a-GeAsSe (atomic ratio Ge:As:Se = 5:11:84) | r2SCAN+rVV10 (remark: a learned potential made the glass; this method failed its lab check; its conductivities tend to be low) | thermal conductivity (Allen-Feldman, 100 K): 0.127 W m⁻¹ K⁻¹ | thermal conductivity (Allen-Feldman, 150 K): 0.133 W m⁻¹ K⁻¹ | thermal conductivity (Allen-Feldman, 200 K): 0.136 W m⁻¹ K⁻¹ | thermal conductivity (Allen-Feldman, 250 K): 0.137 W m⁻¹ K⁻¹ | thermal conductivity (Allen-Feldman, 400 K): 0.138 W m⁻¹ K⁻¹ | thermal conductivity (Allen-Feldman, 500 K): 0.139 W m⁻¹ K⁻¹
a-GeAsSe (atomic ratio Ge:As:Se = 42:24:34) | r2SCAN+rVV10 (remark: a learned potential made the glass) | harmonic c_V at 500 K: 0.325 J/(g K) | harmonic c_V at 600 K: 0.327 J/(g K)